DFT results

cubic AgNiTe [F-43m] by DFT (r2SCAN) → plasma frequency ω_p 5.07 eV, rms Fermi velocity ⟨v_F²⟩^(1/2) 5.66 ×10⁵ m/s, resistivity–mean free path product (ρλ) 11.1 ×10⁻¹⁶ Ω m²
tetragonal MgRh2P2 [I4/mmm] by DFT (r2SCAN) → formation energy from the elements -0.8 eV per atom